Simulation summary

MgZnSSe (P3m1) was studied in LDA, where its hole effective mass (harmonic mean over directions) equals 0.385 m₀.